DFT results

* Fe2YbGe2 (space group I4/mmm): DFT (r2SCAN) resistivity times mean free path along worst axis 13.0 ×10⁻¹⁶ Ω m², spin polarisation of current 41 %